monoclinic hafnia [P21/c], Be atom occupying a Hf lattice site (Be_Hf), N↑ − N↓ equivalent to 0 μB at q = 0 and 1 μB at q = -1, higher-lying local minimum at q = -1 by HISS (remark: it has rearranged away from the named sites; the same atoms are lower as another defect; a lower electronic state was found; one charge is never the lowest (negative U); the carrier changes its orbital on the way; one vibration describes it poorly; from an extrapolated curve; such barriers missed their lab check, and real ones can be far lower) → classical capture barrier from the configuration-coordinate curves (electron capture at charge 0) 0.04 eV